Simulation summary

L10 NiPt (P4/mmm), (101) surface / DFT (r2SCAN) (remark: on (101), S next to Ni, H to Pt) / r2SCAN H<sub>2</sub>S* dissociation barrier 0.09 eV / transition-state (TS) energy for H<sub>2</sub>S splitting at the r2SCAN level -0.482 eV
monoclinic CuTaO<sub>3</sub> (No. 12) / DFT (r2SCAN) / net magnetization 0.00 Bohr magnetons per atom